Computed values

An Al atom (bonded to 4 O at 1.79 to 2.11 Å and 1 N at 1.84 Å; bonded to the added N; 3.6 Å into the amorphous Al2O3 from the interface) at an O vacancy with added N (charge -1; 5.4 Å into the amorphous Al2O3 from the interface) in a stack of amorphous Al2O3/amorphous InGa3Zn2O8 heterostructure was studied in PBEsol ΔSCF on HSE06 geometries (remark: atoms' shifts narrowly missed their lab check; one small model of the interface; includes a wider rearrangement of the stack; the frozen core made Al's shifts 12% off in test molecules), where its ΔEB(Al 2p) relative to the same atom in the defect-free system equals -0.46 eV, its Al 2p ΔBE, initial-state part (with defect minus without, same atom) equals -0.33 eV and its Al 2p ΔBE, final-state part (with defect minus without, same atom) equals -0.13 eV.

Within r2SCAN molecular dynamics, the recoil ejection of Rh from the surface of clean (111)-oriented rhodium surface (E_recoil = 7.48 eV, directed along the outward normal, on the topmost Rh (9 Rh–Rh bonds to the slab), A_cell = 0.75 nm², T = 0 K, single run) is found to have an atomic-sphere magnetic moment of the Rh at t = 15 fs of 1.00 μ_B, an atomic-sphere magnetic moment of the Rh at t = 30.61 fs of 1.42 μ_B, an atomic-sphere magnetic moment of the Rh at t = 44.8 fs of 1.62 μ_B, an atomic-sphere magnetic moment of the Rh at t = 64.11 fs of 1.74 μ_B, an atomic-sphere magnetic moment of the Rh at t = 83.07 fs of 1.82 μ_B and an atomic-sphere magnetic moment of the Rh at t = 110.9 fs of 1.91 μ_B.

C on Al's site next to C on O's site in α-Al2O3 (R-3c) (charge 0, spin 1/2, about C1 symmetry, nucleus: Al with 5 O at 1.83 to 1.98 Å and 1 C at 2.23 Å, 2.23 Å from the atom with the most spin) was studied in DFT-HSE06 (remark: the isotropic part lacks core polarization), where its smallest-magnitude principal component of A(²⁷Al) equals 15.2 MHz, its intermediate-magnitude principal value of the ²⁷Al hyperfine tensor equals 15.3 MHz and its largest-magnitude principal component of A(²⁷Al) equals 29.5 MHz.

rhodium incorporated at one Si lattice site 4.2 Å beneath the TaSi2(10-12) surface (Si-terminated) was studied in rev-vdW-DF2 (remark: this method missed its lab check on pure metals), where its energy to replace one silicon atom with rhodium using the elemental solids as reservoirs equals 1.14 eV.

Within LDA on r2SCAN+rVV10 geometries, an m-ZrO2 (001) slab in vacuum (P21/c, 6 cation layers) (1 Hf_Zr in a bare 2×1 cell of 54 Å², dopants in the first cation layer) (remark: not checked against measurements) is found to have a solution energy (taking up monoclinic HfO2 and giving off monoclinic ZrO2) of 0.102 eV per Hf and a change in vacuum-level discontinuity on dopant incorporation (surface near the dopants minus remote surface) of 0.04 eV.

Within DFT-HSE06, a defect pair of interstitial C and P on the C site (C_i–P_C) in 4H-carborundum (P6_3mc) (C k-site, spin moment 0 μB at q = +3, 1 μB at q = +2, not the ground-state structure at q = +3 but a metastable one) (remark: it has rearranged away from the named sites; the pair isn't bound at some charges; such values missed their lab check) is found to have a structural relaxation energy of the q = +3 state from the atomic positions of the q = +2 state of 0.70 eV and a structural relaxation energy of the q = +2 state from the atomic positions of the q = +3 state of 0.80 eV.

In on the Mg site (InMg) in Mg3CdTe4 (P-43m) (ordered alloy) was studied in DFT-HSE06, where its distance between In and its nearest neighbor Te in the -1 charge state equals 3.00 Å and its In displacement from the ideal lattice site, charge state -1 equals 1.91 Å.

An O atom (in C3H11AlNO3; bonded to O and Al; accepting an H bond from O) of the adsorbed product of the step O-AlH2(NMe3)* + O3 → O-AlH(NMe3)(OOOH)* (earlier: AlH3(NMe3) binds at O-H and loses H as H2) on SiO2(101) (α-cristobalite, single SiOH: 4.9 nm⁻²) (adsorbed at a surface density of 0.61 × 10¹⁴ per cm²) was studied in r2SCAN on r2SCAN+rVV10 geometries (remark: the product may have lower forms), where its ground-state partial charge on O from Bader analysis equals -0.77 e.

Interstitial He diffusion in Ru2Al3 (I4/mmm) (along [001], the slowest diffusion direction) was studied in r2SCAN+rVV10 + harmonic transition-state theory on rescaled r2SCAN geometries and vibrations (remark: not checked against measurements; most of the impurity would be trapped at vacancies, so a measured diffusivity would be lower; reaching this path from the most stable site may cost more), where its base-10 logarithm of the diffusivity D (m²/s) at 100 °C equals -21.8, its base-10 logarithm of the diffusivity D (m²/s) at 400 °C equals -14.6, its base-10 logarithm of the diffusivity D (m²/s) at 800 °C equals -11.3, its diffusion activation energy Q (from the slope of the Arrhenius plot at 400 °C) equals 1.19 eV and its log₁₀[D₀/(m² s⁻¹)] at 400 °C equals -5.7.

Within r2SCAN+rVV10, B1-phase AlN with Fe occupying 4.17% of cation sites (unstressed, disorder represented by a single Al46Fe2N48 quasirandom cell) is found to have an average Bader charge of Al of 2.54 e, an average Bader charge of Fe of 1.31 e and an average Bader charge of N of -2.49 e.

polar orthorhombic (Pca21) Hf0.5Zr0.5O2 with Ta on 12.5% of the cation sites and N on 6.25% of the anion sites (stress-free, one quasi-random Hf14Zr14Ta4O60N4 cell, uniform polarization reversal with the polar and spacer layers swapping roles) was studied in HSE06 on r2SCAN+rVV10 geometries (remark: not checked against measurements; may be too low, as this method's own top may lie elsewhere; another path to the same state is lower), where its switching barrier Eb equals 57.2 meV per formula unit.

Within r2SCAN+rVV10, the reaction SiH2Cl2(g) → SiHCl2* + H* (dissociative adsorption) at the two atoms of one dimer (bare Si and bare Si) on clean Si(001)-2x1 (periodic surface cell, 2.36 nm²) (remark: this method missed its lab check on barriers) is found to have an Ea (relative to the adsorbed state) of 0.24 eV and a ΔE‡_overall, largest rise from any state to a subsequent one of 0.24 eV.